First-principles data

According to r²SCAN+rVV10, nonstoichiometric perovskite SrZrO$_3$ missing 1 Sr and 1 O per 8-formula-unit supercell (most stable configuration found, stress-free, Pm symmetry) (remark: not checked against measurements) has an O character of the VBM of 0.96, a Zr contribution to the conduction band minimum of 0.56, an O contribution to the conduction band minimum of 0.30 and a Sr contribution to the conduction band minimum of 0.13.
According to r²SCAN+rVV10, rock-salt MgO with 2 Y in place of Mg and 1 vacant Mg site in a 16 f.u. cell (lowest-energy config. found, stress σ = 0, s.g. C2) (remark: not checked against measurements) has an O character of the VBM of 0.95, an O contribution to the conduction band minimum of 0.44, a Mg contribution to the conduction band minimum of 0.40 and an Y contribution to the conduction band minimum of 0.16.
According to r²SCAN+rVV10, Sr-doped rutile TiO$_2$ with 1 Sr replacing Ti and 1 O vacancy per 12 formula units (lowest-energy config. found, stress σ = 0, s.g. P1) (remark: not checked against measurements; the rutile cell is probably only metastable; the rutile cell is partly reconstructed; the rutile cell can't hold a distortion that may lower it) has an O character of the VBM of 0.97, a Ti contribution to the conduction band minimum of 0.94 and an O contribution to the conduction band minimum of 0.05.
According to r²SCAN+rVV10, perovskite-type GdScO$_3$ (film orientation: (110), biaxial strain: 0%, SG: P-1) (remark: not checked against measurements; 4f levels left out) has an O character of the VBM of 0.95, a Sc contribution to the conduction band minimum of 0.78, a Gd contribution to the conduction band minimum of 0.13 and an O contribution to the conduction band minimum of 0.09.